non-polar Pbcn phase of HfO2 with 6.25% of the cations replaced by Ti, film constrained in plane to the (001) net of the polar phase, biaxially strained by -3%, own lowest-energy orientation, alloy modeled by one Hf30Ti2O64 SQS; DFT-LDA (remark: not checked against measurements); shortest axis of the pseudocubic unit cell 4.809 Å; pseudocubic lattice parameter bpc, with apc ≤ bpc ≤ cpc 5.015 Å; longest pseudocubic lattice constant 5.719 Å
amorphous SiO2 with 4.1 OH per nm², reaction O-H* + Hf(MeCp)2Me(OMe) → O-Hf(MeCp)2Me* + MeOH (Hf(MeCp)2Me(OMe) = methoxo(methyl)bis(methylcyclopentadienyl)hafnium) at a full inhibitor layer of trimethoxy(propyl)silane (bound by Si(nPr)(OMe)3 + H* → SiC5H13O2* + CH4O; 2.8 per nm²), less one molecule per cell,, 1.45 nm² cell; rev-vdW-DF2//r2SCAN+rVV10 (remark: not checked against measurements; a spectator ligand has slipped on or left its metal; one patch of a glass that a learned potential made; the slab has a lower form); reaction energy from the separated reactants to the adsorbed products 0.03 eV